Calculated properties

Zn and Zr co-doped wurtzite GaN (16.7% and 16.7% of cation sites, respectively), (0001) film, +2% epitaxial strain, one Ga32Zn8Zr8N48 SQS supercell / r²SCAN+rVV10 / average bond length of Zn: 2.055 Å